Simulation summary

Compound & Space group & Case & Theory & Result \\
\hline
HfRhSi & P-62m & on the lattice of HfRhGe & DFT (PBEsol) & electronic DOS in a window of about ±0.2 eV centered on the Fermi energy 0.660 states/eV per atom \\
Ti$_{4}$In$_{2}$BO & P$\bar{3}$m1 & - & DFT (r2SCAN) & cell volume per atom 15 Å³/atom \\